compound  system  functional  remark  ¹⁷O quadrupolar coupling constant C_Q [MHz]
low-density a-InGaZnO4 model with ρ = 5.53 g·cm⁻³  O atom (bonded to 3 In and 1 Ga at 1.86 to 2.29 Å), quenched structure 1, no defects  HSE06 on r2SCAN geometries  such values missed their lab check; a learned potential made the glass  -2.68